Calculated properties

Calculations on an H atom (of a hydroxyl; nearest O at 0.979 and 2.00 Å; its O has Ga at 1.94 Å (which has 4 O), Zn at 2.08 Å (4 O), In at 2.46 Å (5 O)) at interstitial H (charge -1; as a hydroxyl; nearest metals Ga at 2.4 Å, In at 2.4 Å, Zn at 2.4 Å, In at 2.7 Å and Ga at 3.4 Å) in a-InGaZnO₄ model prepared by cooling at 3 K/ps with HSE06 on r²SCAN geometries (remark: such values missed their lab check, which had only other elements; a learned potential made the glass; metals trap two of the electrons, and in HSE06 such forms are almost never as stable as charge +1; includes a lasting rearrangement of the glass) yield a ²H quadrupole coupling constant C_Q of 0.257 MHz and an electric field gradient asymmetry parameter of 0.01.
Calculations on an H atom (neighbours Ga at 1.59 Å (which has 3 O), In at 2.21 Å (5 O); nearest O at 2.54 and 2.57 Å) at interstitial H (charge -1; as H on metal; nearest metals Ga at 1.6 Å, In at 2.2 Å, Zn at 2.5 Å, In at 3.4 Å and Ga at 3.5 Å) in In-Ga-Zn oxide (amorphous, 1:1:4 metal atomic ratio) with r2SCAN (remark: such values missed their lab check, which had only other elements; a learned potential made the glass; usually not the lowest form at this charge; includes a lasting rearrangement of the glass) yield a ²H quadrupole coupling constant C_Q of 0.078 MHz and an electric field gradient asymmetry parameter of 0.06.
Calculations on an H atom (of a hydroxyl; nearest O at 1.020 and 1.48 Å; its O has In at 2.14 Å (which has 6 O), In at 2.18 Å (6 O), In at 2.22 Å (6 O)) at interstitial H (charge -1; as a hydroxyl; nearest metals Zn at 2.4 Å, Zn at 2.6 Å, Ga at 2.7 Å, In at 2.8 Å and In at 2.8 Å) in amorphous In-Ga-Zn oxide (In:Ga:Zn = 4:2:3) with r2SCAN (remark: such values missed their lab check, which had only other elements; a learned potential made the glass; metals trap two of the electrons, and in HSE06 such forms are almost never as stable as charge +1) yield a ²H quadrupole coupling constant C_Q of 0.148 MHz and an electric field gradient asymmetry parameter of 0.05.
Calculations on an H atom (neighbours Ga at 1.55 Å (which has 3 O), Ga at 1.93 Å (4 O); nearest O at 2.42 and 2.47 Å) at an O vacancy holding one H (charge -1; as H on metal; the missing O was bonded to 3 Ga; nearest metals Ga at 1.3 Å, Ga at 1.6 Å, Ga at 2.6 Å, Ga at 3.5 Å and Ga at 3.5 Å) in amorphous Ga₂O₃ (a-Ga₂O₃) with HSE06 on r²SCAN geometries (remark: such values missed their lab check, which had only other elements; a learned potential made the glass; metals trap two of the electrons, and in HSE06 such forms are almost never as stable as charge +1) yield a ²H quadrupole coupling constant C_Q of 0.103 MHz and an electric field gradient asymmetry parameter of 0.03.